1. MoSeTe in P-3m1, sheet, 4 layers: PBE+D3(BJ) directionally averaged hole effective mass (harmonic mean) 0.743 m_e
2. monoclinic WMoS3Se in Cm, sheet, 2 layers: LDA directionally averaged hole effective mass (harmonic mean) 1.103 m_e
3. triclinic Zn4Sn2SiGeN8 in P1: PBE+D3(BJ) directionally averaged hole effective mass (harmonic mean) 0.478 m_e, mixing energy relative to Zn2SnGeN4 and Zn2SnSiN4 in the Pc structure 2.867 meV atom⁻¹
4. monoclinic ScAlO3 in C2/m: GGA-PBEsol (remark: doubtful) directionally averaged hole effective mass (harmonic mean) 2.181 m_e
5. monoclinic Ge4S2SeTe in Pm: r²SCAN+rVV10 directionally averaged hole effective mass (harmonic mean) 0.334 m_e
6. orthorhombic Ba2PbAs2 in Cmc2_1: GGA-PBEsol (remark: doubtful: the gap is so narrow that the bands may be inverted) directionally averaged hole effective mass (harmonic mean) 0.248 m_e
7. KLiTaNbO6 in R3: GGA-PBEsol (remark: doubtful) directionally averaged hole effective mass (harmonic mean) 2.199 m_e
8. monoclinic Li2AgCu2Cl5 in C2/m: GGA-PBEsol directionally averaged hole effective mass (harmonic mean) 2.564 m_e